Computed values

Crystal & Space group & Method & Result \\
\hline
Sr3NiRhO6 & R-3c & r2SCAN+U & magnitude of CQ(Ni) 21.3 MHz; highest pure quadrupole resonance frequency of nickel 10.9 MHz; electric field gradient (EFG) Vzz at rhodium nuclei -15.2 ×10²¹ V/m²; Rh-site field-gradient asymmetry parameter 0.25; electric field gradient (EFG) Vzz at oxygen nuclei 6.86 ×10²¹ V/m²; O-site field-gradient asymmetry parameter 0.91 \\
PdPtCu4 & Cmcm & r2SCAN & real permittivity ε′ at 633 nm -9.4; dielectric loss factor ε″ at 633 nm wavelength 20 \\